scalar-relativistic r²SCAN predicts that the Si + Sr system (two neutral atoms in free space) (lowest-energy state found, classical scattering from the repulsive branch, as a function of c.m. collision energy) (remark: not checked against measurements) has a momentum-transfer cross section (at 100 eV) of 3.98 Å², a momentum-transfer cross section (at 300 eV) of 2.25 Å², a momentum-transfer cross section (at 1000 eV) of 1.07 Å² and a momentum-transfer cross section (at 3000 eV) of 0.498 Å².
HSE06//r²SCAN+rVV10 predicts that a single Cu adatom on bare AlN(10-10) (remark: the same calculation in r2SCAN+rVV10 missed its lab check on barriers) has a hopping diffusion barrier in the easiest direction of 0.577 eV and a hopping diffusion barrier in the second easiest direction of 1.192 eV.
PBE0-D3(BJ)//ωB97X-D3(BJ) gives the gas-phase dissociative electron attachment e⁻ + AlMe(NMe2)2 → AlMe(NMe2) + NMe2⁻ (remark: not checked against measurements) a thermochemical threshold energy at 0 K of 3.29 eV.
HSE06 on r²SCAN geometries predicts that a Ga atom (bonded to 4 O; 3.14 Å from the defect) at interstitial H (charge +1; as a hydroxyl; nearest metals In at 2.5 Å, In at 2.7 Å, Ga at 2.7 Å, Ga at 2.9 Å and In at 3.1 Å) in InGaZnO4 in the amorphous state (remark: such values missed their lab check; a learned potential made the glass) has a quadrupole coupling C_Q of ⁷¹Ga of 12.7 MHz.
r2SCAN predicts that Ti2GeC MAX phase (structure optimized with r2SCAN) has a mean Fermi velocity of 5.61 ×10⁵ m/s.
HSE06 on r²SCAN geometries gives a Ga atom (neighbours O at 1.80, 1.82, 1.83 and 1.94 Å; nearest metal Ga at 3.13 Å; 2.49 Å from the defect) at interstitial H (charge +1; as a hydroxyl; nearest metals Ga at 2.5 Å, Zn at 2.5 Å, In at 3.0 Å, Ga at 3.4 Å and In at 3.4 Å) in a-InGaZnO (In:Ga:Zn = 1:4:1) (remark: such values missed their lab check; a learned potential made the glass) a quadrupole coupling C_Q of ⁷¹Ga of 18.6 MHz and a field-gradient asymmetry η of 0.46.
PBE0-D3(BJ)/SMD//B3LYP-D4 with 12 explicit outer waters gives the aqueous equilibrium [Mn(NH3)4(H2O)2]²⁺ + NH3 ⇌ [Mn(NH3)5(H2O)]²⁺ + H2O (remark: the same calculation in ωB97M-V/SMD missed its lab check; the method's mean absolute error on like measurements is 2.2 log units) a log10 of the binding constant at 25 °C of 0.8.
scalar-relativistic r²SCAN gives the Nb + Ta system (two neutral atoms in free space) (unrestricted formalism, lowest electronic state obtained) a net number of unpaired spins (0.35 Å apart) of 2, a net number of unpaired spins (0.4 Å apart) of 2, a net number of unpaired spins (0.45 Å apart) of 0.00, a net number of unpaired spins (0.5 Å apart) of 0.00, a net number of unpaired spins (0.6 Å apart) of 0.00 and a net number of unpaired spins (0.7 Å apart) of 0.00.
ωB97X-D3(BJ) gives gaseous GeCl3(NMe2) (name: trichloro(dimethylamino)germane) a zero-point energy of 2.384 eV.
DD-RSH-CAM predicts that interstitial Ag in α-quartz SiO2 (P3221) has a distance from the Ag atom to its nearest neighbour, O (charge +2) of 2.04 Å, a distance from the Ag atom to its nearest neighbour, O (charge +1) of 2.28 Å and a distance from the Ag atom to its nearest neighbour, Si (charge -1) of 2.38 Å.
r²SCAN+rVV10 predicts that the band of the bend of SiH bonded to three Si (mixed with the Si-N stretch of NH2 bonded to Si; 7 modes per cell) at the reacting site after the step N-H* + HfCl4 → N-HfCl3* + HCl on Si(100)-(2×1), with one NH2 and one H on each dimer, and every NH2 on the same side of the row (1.2 nm² cell) (remark: not checked against measurements; this method's intensities are noisy on Si and Ge, and weak ones by twofold or more; the product may have lower forms; less sure, as it couples to atoms that were held) has an infrared intensity (per cell, field normal to the surface) of 4.0 km/mol.
ωB97M-V//ωB97X-D3(BJ) gives the gas-phase dissociative electron attachment e⁻ + Hf(MeCp)2(OMe) → Hf(MeCp)2 + OCH3⁻ (remark: not checked against measurements; a ground state's spin is unsure) a thermochemical threshold energy at 0 K of 3.66 eV.
HSE06 ΔSCF gives an O atom (bonded to 2 Al at 1.68 to 1.71 Å with an angle of 126°; 2.4 Å into the amorphous Al2O3 from the interface) in a stack of amorphous Al2O3 on amorphous Si3N4 (remark: atoms' shifts narrowly missed their lab check; one small model of the interface) a core-level O 1s binding-energy shift (relative to the mean line inside the amorphous Al2O3) of -1.59 eV.
r²SCAN with half a core hole predicts that an O atom (neighbours Zn at 2.02 Å (which has 4 O), Ga at 2.10 Å (5 O), In at 2.22 Å (6 O), In at 2.24 Å (6 O)) in amorphous In-Ga-Zn oxide (In:Ga:Zn = 3:1:2) (defect-free, quenched sample 2, 1 eV broadening, energy scale calibrated to ZnO's measured peak) (remark: not checked against measurements; a learned potential made the glass) has a peak cross-section of the O K-edge absorption (1st of 3 peaks) of 1.00 Mb, a peak cross-section of the O K-edge absorption (2nd of 3 peaks) of 1.04 Mb and a peak cross-section of the O K-edge absorption (3rd of 3 peaks) of 0.91 Mb.
RPBE on r²SCAN geometries gives Ir_Ta in a-Ru37Ta37N26 (site average) (remark: not checked against measurements; a learned potential made the glass; only 2 sites gave a value) a substitution energy (against bulk Ir and bulk Ta) of 1.80 eV.
HSE06 predicts that Cr on S's site in free-standing monolayer 2H-MoS2 (remark: a hybrid suits the metal reservoir poorly; not checked against measurements) has a formation energy when neutral (from bcc Cr and α-S) of 3.21 eV.
RPBE//rev-vdW-DF2 gives Sc(CH3)Cl2(ads) → ScCl2(ads) + CH3(ads) on mixed-terminated (Al/Sc) Al3Sc(111) an activation barrier from the adsorbed reactant of 0.60 eV.
transition-state theory on HSE06-D3(BJ)//r²SCAN+rVV10 predicts that the reaction O-H* + O-Hf(C5H5)(NMe2)2* → (O)2Hf(C5H5)(NMe2)* + HNMe2 (later ligand exchange; following O-H* + HfCp(NMe2)3 → O-Hf(C5H5)(NMe2)2* + HNMe2; the grafted Hf is bonded to two O and one OH of the surface) on hydroxylated m-ZrO2(001), OH_br density = 7.5 nm⁻² (br = bridging) (surface cell area 1.07 nm²) (remark: r2SCAN+rVV10 missed its lab check on barriers; the products lie above the transition state) has a log10 of the rate constant of crossing the barrier in s⁻¹ (100 °C) of 7.9, a log10 of the rate constant of crossing the barrier in s⁻¹ (200 °C) of 8.9, a log10 of the rate constant of crossing the barrier in s⁻¹ (300 °C) of 9.6 and a log10 of the rate constant of crossing the barrier in s⁻¹ (400 °C) of 10.0.
ωB97M-V/SMD//B3LYP-D4 predicts that the aqueous cleavage of the Ge-H bond of GeH(SiH3)(OH)-H (a cluster model of SiGe) by HF (3 further explicit waters, etchant at 1 mol/L, associative path) (remark: this method missed its lab check) has an electronic energy of the reactant complex relative to the separated reactants of -31.2 kJ/mol, an electronic energy of the first transition state relative to the separated reactants (Ge-F forms and 4 H transfers) of 12.9 kJ/mol, an electronic energy of the intermediate relative to the separated reactants (adduct) of -48.6 kJ/mol, an electronic energy of the second transition state relative to the separated reactants (Ge-H breaks and 4 H transfers) of 83.6 kJ/mol and an electronic energy of the product complex relative to the separated reactants of -39.2 kJ/mol.
ωB97X-D3(BJ) predicts that gaseous XeF4⁺ (doublet, cation of: xenon tetrafluoride) has a zero-point energy of 0.227 eV, a lowest harmonic wavenumber of 138 cm-1 and a highest harmonic wavenumber of 646 cm-1.
r²SCAN+rVV10 predicts that ZrO2:Ba (Pca2₁, 3.12% cation-site substitution, 1.56% of O sites vacant for charge balance) ((001) film, -3% biaxial strain, Zr31BaO63 SQS cell, homogeneous polarization switching with polar and spacer layers interchanged) has a volume per cation site (at the transition state) of 32.94 Å³ and a calculated band gap (at the transition state) of 4.16 eV.
r2SCAN gives Sc vacancy in Al2Sc (Fd-3m) (remark: this method missed its lab check on diffusion in compounds) a migration barrier of 0.94 eV and an activation energy of diffusion, formation plus migration (stoichiometric crystal at 300 °C) of 2.94 eV.
HSE06-D3//r²SCAN+rVV10 predicts that AlMe2Cl adsorbed on zinc-blende ZnS(110), with one H2S for each top Zn, a third of them split into SH and H (adsorbed without dissociation, 0.82/nm²) (remark: not checked against measurements; counts from the monomer, though the vapour can be largely dimers) has an adsorption energy (negative if bound) of -1.44 eV.
HSE06 (relaxed in HSE06) predicts that self-trapped holes (peroxide, charge state +2) in amorphous In-Ga-O (In:Ga = 3:1) (in the few-Å vicinity of a VBM O atom, initially threefold coordinated (Ga 1.90 Å, In 2.13 Å, In 2.18 Å)) (remark: a learned potential made the glass; not checked against measurements, and a related check on crystals missed; one site in one model; includes a lasting rearrangement of the glass) has an effective correlation energy U of -0.65 eV.
CCSD(T)//ωB97X-D3(BJ) predicts that the gas-phase dissociative ionization e⁻ + BMeCl → BMe⁺ + Cl + 2 e⁻ (remark: not checked against measurements) has a thermochemical threshold energy at 0 K of 12.79 eV.
RPBE//rev-vdW-DF2 predicts that HI* on I-precovered Rh(111), 6.0 I nm⁻² (1.01 nm² surface supercell) (remark: the same calculation in rev-vdW-DF2 missed its lab check on clean surfaces; an adsorbed state may be short-lived) has a change in adsorption energy from the clean surface (positive if weaker) of 0.52 eV.
CCSD(T)//ωB97X-D3(BJ) gives the gas-phase ion-pair formation e⁻ + InF(NH2) → InF⁺ + NH2⁻ + e⁻ (remark: not checked against measurements) a thermochemical threshold energy at 0 K of 10.13 eV.
binary-encounter-Bethe (BEB) theory on Hartree-Fock orbitals with an ωB97M-V threshold gives gaseous AlH2(NMe2) (name: (dimethylamido)dihydridoaluminium) (remark: not checked against measurements) a total electron-impact ionization cross section at 10 eV of 0.255 Å², a total electron-impact ionization cross section at 12 eV of 0.665 Å², a total electron-impact ionization cross section at 15 eV of 1.84 Å², a total electron-impact ionization cross section at 20 eV of 4.50 Å², a total electron-impact ionization cross section at 30 eV of 8.26 Å² and a total electron-impact ionization cross section at 50 eV of 11.1 Å².
RPBE + transition-state theory with r²SCAN vibrations predicts that Cu self-adatom on fcc Cu(311) (non-reconstructed surface) (remark: the same calculation in r2SCAN missed its lab check) has a log10 of the defect's own diffusion coefficient in cm²/s at 300 °C (across [0-11]) of -8.1, a log10 of the surface mass-transport diffusivity δD in cm³/s at 100 °C (across [0-11]) of -22.3, a log10 of the surface mass-transport diffusivity δD in cm³/s at 300 °C (across [0-11]) of -17.5 and a log10 of the surface mass-transport diffusivity δD in cm³/s at 400 °C (across [0-11]) of -16.2.
RPBE + transition-state theory with r²SCAN vibrations predicts that Pt2Al3 (P-3m1) (0.2 at.% excess Pt) (remark: the same calculation in r2SCAN missed its lab check on diffusion in compounds; a lower path may exist) has a Arrhenius activation energy at 300 °C of the net-transport (not tracer) diffusivity of Pt (in the basal plane) of 1.83 eV, a log10 of the net-transport (not tracer) diffusivity of Pt in cm²/s at 100 °C (in the basal plane) of -28.5, a log10 of the net-transport (not tracer) diffusivity of Pt in cm²/s at 300 °C (in the basal plane) of -20.6 and a log10 of the net-transport (not tracer) diffusivity of Pt in cm²/s at 400 °C (in the basal plane) of -18.1.
B2GP-PLYP-D3(BJ)//ωB97X-D3(BJ) gives the gas-phase dissociation CuCl(thf) → CuCl + THF (thf: tetrahydrofuran) (remark: not checked against measurements) a bond dissociation energy at 0 K of 1.55 eV.
transition-state theory on rev-vdW-DF2//r²SCAN+rVV10 predicts that the reaction O-H* + HfCp(NMe2)3 → O-Hf(C5H5)(NMe2)2* + HNMe2 (HfCp(NMe2)3 = (cyclopentadienyl)tris(dimethylamido)hafnium) at a full inhibitor layer of isopropanol (bound by iPrOH + OH* → C3H7O* + H2O; 5.0 per nm²) on OH-terminated amorphous HfO2 (6.7 OH nm⁻²) (1.19 nm² supercell, gas pressure 10 Pa) (remark: not checked against measurements; a surface atom is drawn up, over an unknown barrier; from a constrained structure, not a true saddle; one patch of a glass that a learned potential made; with estimated vibrations) has a log10 of the rate constant of the reaction from the adsorbed state in s⁻¹ (250 °C) of -54.3.